| crystal | space group | case | functional | remark | result |
|---|---|---|---|---|---|
| Y3C | Immm | - | HSE06 | - | compression modulus 58 GPa |
| AcZnAsO(101) | #129 | 7.6-Å-thick slab | r2SCAN | - | VBM depth below vacuum 2.66 eV |
| Fe2PtNi4 | Cm | (010) surface, 5.1 Å film | PBEsol | - | net magnetic moment μ 1.29 Bohr magnetons per atom |
| GaAl2P3 | P3m1 | neutral P vacancy (next to 1 Al and 3 Ga), 24-atom cell | LDA | doubtful: the moment doesn't fit the electron count, so bands are partly filled on this k-mesh | total magnetization of the cell 0.555 Bohr magnetons; maximum site-projected spin moment 0.040 Bohr magnetons |
| ZnTa2O6 (zinc tantalate) | #136 | Ag substitutional on Ta (Ag_{Ta}), 1 in every 8 substituted | r2SCAN | - | unit cell dimension a 4.726 angstrom; lattice parameter c 9.199 angstrom; avg. dopant–NN distance (6 neighbors) 2.016 angstrom; change in cell volume per atom -0.425 % |
| Cs3K2AuAs2 | #166 | - | PBEsol | - | elastic modulus C33 46.54 GPa; elastic modulus C44 6.10 GPa; ν_VRH 0.283; polycrystalline longitudinal sound velocity 2.526 km/s; transverse acoustic velocity vT in polycrystalline form 1.389 km/s; Debye characteristic temperature from elastic data 140.8 K |
| Al4Zr2C5 | R-3m | Na substituting for Zr, 1 in 6 | r2SCAN | - | mean density of states in a window of roughly ±0.4 eV centred on EF 0.341 states/eV per atom |
| Zr4C3O | #65 | neutral C vacancy (V_{C}) (site 2 of 2), pure-element reservoirs, 32-atom supercell | HSE06 | doubtful: it includes the strain energy of another functional's geometry | ΔEf 1.45 eV |